Calculated properties

DFT-PBEsol gives LaB6 (Pm-3m) (at 7.5 GPa) a lowest zone-centre optic mode frequency (negative when imaginary) of 202.8 cm⁻¹.